Ge7Sb (space group R3m) / DFT (PBEsol) / heat of formation: 0.22 eV atom⁻¹
ordered In0.4Ga0.6As0.2Sb0.8 (space group Imm2), (100) surface plane, slab thickness = 8.7 Å / HSE03 / calculated direct band gap: 1.010 eV
ordered CdSe0.8Te0.2 (space group I-4), neutral missing Se atom (VSe), 30-atom cell, μi = μi(pure element) / BEEF-vdW (remark: doubtful: it includes the strain energy of another functional's geometry) / energy of formation: 2.03 eV
AlSiTe (space group R-3m), sheet, 2 layers / LDA+SOC / effective mass of electrons: 0.98 m0
LaCu3O4 (space group Pm-3n), Fe substituting for Cu, 1 in 12 / DFT (r2SCAN) / unit-cell parameter a: 5.755 Å / average nearest-neighbor distance at the 4-coordinate dopant site: 1.899 Å / relative change in mean atomic volume: 0.671 %
CsPdRbS2 (space group Imm2), (100) surface plane, slab thickness = 11.0 Å / DFT (PBEsol) / CBM depth below vacuum: 2.16 eV
L12 lanthanum tristannide (space group Pm-3m), neutral missing La atom (VLa), calculated in a cell of 32 atoms / DFT (r2SCAN) / mean density of states in a window of roughly ±0.4 eV centred on EF: 0.494 states/eV per atom
ordered ZnS0.25Se0.25Te0.5 (space group R3m), Sb atom occupying a Zn lattice site (SbZn) (next to 3 S and 1 Te), substituted fraction x = 1/16 / DFT (r2SCAN) / unit-cell parameter a: 4.176 Å / unit-cell parameter c: 40.48 Å / average nearest-neighbor distance at the 4-coordinate dopant site: 2.849 Å / relative change in mean atomic volume: 2.789 %
Pb2S3Sn (space group Pmmn), (010) surface plane, slab thickness = 6.2 Å / DFT (LDA) / CBM depth below vacuum: 3.82 eV
C3Nb2V2 (space group C2/m), Cr atom occupying a vanadium lattice site (Cr_{V}), with 16.7% chromium / DFT (r2SCAN) / mean density of states in a window of roughly ±0.4 eV centred on EF: 0.484 states/eV per atom
Ge2ScY (space group Pmc21), (010) surface plane, slab thickness = 5.6 Å / PET-OMAD-S (machine-learned potential) / surface energy: 1.44 J/m^2
MgPb2S3 (space group P-3m1), (10-10) surface plane, slab thickness = 13.8 Å / hybrid DFT (HSE06) / surface energy: 0.39 J/m^2
As3La6Se2Te (space group P-1), neutral missing As atom (VAs) (site 2 of 2), calculated in a cell of 36 atoms / DFT (r2SCAN) / mean density of states in a window of roughly ±0.4 eV centred on EF: 0.476 states/eV per atom
hexagonal zinc metatitanate, (10-11) surface plane, slab thickness = 4.2 Å / HISS / valence band maximum below the vacuum level: 7.80 eV
Ge3C, (11-20) film, about 7 Å thick ({110} on the underlying cubic axes), with Sn for the outermost Ge / hybrid DFT (HSE06) / workfunction: 4.28 eV
Nb4SbSe8 (space group F-43m) / hybrid DFT (HSE06) / calculated E_gap: 0.00 eV
GdO3V (space group Pnma), (100) surface plane, slab thickness = 8.4 Å / DFT (PBEsol) (remark: not the ground state) / workfunction: 3.31 eV
ordered Cd0.5Zn0.5S0.75Se0.25 (space group R3m), (11-20) surface plane, slab thickness = 4.0 Å / hybrid DFT (HSE06) / average nearest-neighbor distance ⟨dNN⟩: 2.353 Å / film thickness (nucleus to nucleus): 2.488 Å / shortest nearest-neighbor distance: 2.255 Å
Mg4Zn4S7Se (space group Pm) / DSH / calculated widest gap in the density of states around EF: 4.047 eV / calculated occupied-unoccupied gap: 4.047 eV
IMgSbSe2 (space group C2/m) / rSCAN / calculated E_gap: 1.53 eV
Ag2AsS4Tl (space group I222), (010) surface plane, slab thickness = 6.8 Å / hybrid DFT (HSE06) / calculated E_gap: 2.56 eV
EuGa (space group C2/m) / HISS / calculated E_gap: 0.00 eV
Al4Co2TaTi (space group P4mm), neutral Co on the Al site (CoAl) (next to 4 Co and 4 Ta), calculated in a cell of 32 atoms / DFT (r2SCAN) / mean density of states in a window of roughly ±0.4 eV centred on EF: 0.640 states/eV per atom / spin polarization around the Fermi energy: 7.77 % / total spin moment ms of the cell: 4.395 μ_B / maximum site-projected spin moment: 1.680 μ_B
Ni9Sb2Si (space group P4/mmm), neutral missing Si atom (VSi), calculated in a cell of 48 atoms / SG4 / mean density of states in a window of roughly ±0.4 eV centred on EF: 0.747 states/eV per atom